DFT results

ordered Ga₀.₇₅Al₀.₂₅Sb (space group P4̄3m)
functional: DFT (r2SCAN)
valence band edge slope dE_v/dT at 300 K with fixed lattice parameters: 0.13 meV/K
zero-point shift ΔE_VBM without lattice expansion: 16 meV
electron–phonon renormalisation of the valence band maximum at 300 K with fixed lattice parameters: 44 meV

CeCr(BO₃)₂ (space group R3̄)
functional: r²SCAN+U
remark: without LO-TO splitting
highest-frequency Γ mode without LO–TO splitting: 1250 cm⁻¹